Simulation summary

formula, space group, system, functional, remark, A_iso(⁶⁹Ga) [MHz], dipolar hyperfine coupling T(⁶⁹Ga) (A∥ = A_iso + 2T) [MHz]
beta-Ga2O3, C2/m, "Mg on Ga's site next to Zn on Ga's site, charge 0, spin 1, on the Ga site with 4 O at a mean 1.84 Å and the Ga site with 6 O at a mean 2.00 Å, about C1 symmetry, nucleus: Ga with 4 O at 1.81 to 1.89 Å, 1.89 Å from the atom with the most spin", PBEsol on HSE06 geometries, the ground state is unsure; the isotropic part lacks core polarization, -32.7, -0.66
wurtzite GaN, -, "complex of magnesium at the gallium position and zinc at the gallium position, charge 0, spin 1, about Cs symmetry, nucleus: Ga with 4 N at 1.94 to 1.95 Å, 4.91 Å from the atom with the most spin, mean of 2 alike", PBEsol on HSE06 geometries, probably depends on the cell's size; not a gapped ground state in this method; the isotropic part lacks core polarization, -14.2, 1.00
3C-GaP, -, "complex of oxygen at the phosphorus position and silicon at the gallium position, charge +1, spin 1/2, about Cs symmetry, nucleus: Ga with 4 P at 2.36 to 2.39 Å, 3.82 Å from the atom with the most spin, mean of 2 alike", r2SCAN on HSE06 geometries, this charge is never the stable one; the isotropic part lacks core polarization; in a test radical the isotropic part was over 25% off the all-electron value, 54.4, 2.21
ZB GaAs, -, "iron in an interstitial position, charge +2, spin 2, about C3v symmetry, nucleus: Ga with 4 As at 2.43 to 2.54 Å and 1 Fe at 2.86 Å, 2.86 Å from the atom with the most spin, mean of 3 alike", PBEsol on HSE06 geometries, the isotropic part lacks core polarization, 2.80, 2.50